First-principles data

When the complex formed by a Sc dopant on a Si site and a vanadium dopant on a Si site in 4H-SiC (4H polytype, charge -1, spin 1/2, on the quasi-cubic site of Si and the quasi-cubic site of Si, about C1 symmetry, nucleus: Si with 4 C at 1.83 to 1.91 Å, 3.09 Å from the atom with the most spin) is calculated with PBEsol on HSE06 geometries (remark: the isotropic part lacks core polarization), the ²⁹Si a_iso is -46.2 MHz and the anisotropic ²⁹Si hyperfine constant b (A∥ = a + 2b) is -1.55 MHz.

When a Rh interstitial defect (Rh_i) in diamond cubic Si (charge +1, spin 1, about Td symmetry, nucleus: Si with 4 Si at 2.36 Å, 6.08 Å from the atom with the most spin, mean of 24 alike) is calculated with hybrid DFT (HSE06) (remark: the isotropic part lacks core polarization), the ²⁹Si a_iso is -0.54 MHz and the anisotropic ²⁹Si hyperfine constant b (A∥ = a + 2b) is -0.43 MHz.